DFT (PBEsol) predicts that ErNiO2 [R-3m, no. 166] (remark: not the ground state; doubtful: the run may have ended in a false, metastable or unconverged electronic or spin state) has a formation enthalpy of -2.1 eV per atom.